First-principles data

At the PBEsol level, FeCo₂Ni₂ in R3̄m, no. 166 shows a S-wave velocity of the polycrystalline material of 3.444 km/s and an elastic Debye temperature θD of 521.8 K.
At the PBEsol level, a neutral F interstitial in WTi3O8 in Pmm2 (24-atom cell) shows a density of states within about 0.4 eV of the Fermi energy of 0.426 states/eV per atom, a spin polarization near EF of 18.17 %, a total spin moment per cell of 1.658 μ_B and a largest single-site spin moment (m_max) of 0.244 μ_B.
According to DD-RSH-CAM, In₃Ga₃Se₅Te in P3m1, no. 156 has a calculated largest eigenvalue gap in the neighborhood of the Fermi level of 1.323 eV and a calculated energy gap between occupied and unoccupied states of 1.323 eV.
According to PBEsol, Ca4YIn5 in P4/mmm has a density of states within about 0.2 eV of the Fermi energy of 0.483 states/eV per atom, a modulus of rigidity (Hill average) of 22.91 GPa, an E_VRH of 58.32 GPa, a C11 of 53.43 GPa, a C12 of 41.43 GPa and a C13 of 33.90 GPa.
At the r²SCAN level, the (001) facet of ScPtGe in Pnma, no. 62 (3.7 Å slab) shows a specific surface energy of 1.60 J/m².
According to HISS, a sulfur-for-oxygen substitution (S_O) in Sc₃IrO in Cmcm, no. 63 (substitution level 1/6) has a density of states within about 0.4 eV of the Fermi energy of 0.476 states/eV per atom.
Measurements on bulk PbSnS2 (Pnma) find an optical gap of 1.05 eV. According to HSE06, the (10-10) surface of PbSnS2 in P-3m1 (4.7 Å film) has a calculated Eg of 1.26 eV.
According to SG4, the (101̄0) facet of Y₂Zn₆Ge₃ in P6̄2m, no. 189 (12.9 Å slab) has an electron work function of 3.69 eV.
At the r²SCAN level, the (100) surface of ThPt2 in I4/mmm (4.1 Å film) shows a specific surface energy of 1.51 J/m².
At the r2SCAN+SOC level, a lanthanum-for-tungsten substitution (La_W) in WAl₅ in P6₃22, no. 182 (doped with 12.5% lanthanum) shows a density of states within about 0.4 eV of the Fermi energy of 0.285 states/eV per atom.
According to PBEsol, the (101̄0) facet of Hf₆AuAs₂ in P6̄2m, no. 189 (19.3 Å slab) has a density of states within about 0.2 eV of the Fermi energy of 0.796 states/eV per atom.
At the rev-vdW-DF2 level, SnWMoSe₃S₃ in Cm, no. 8 shows a volume of 21.4 Å³/atom.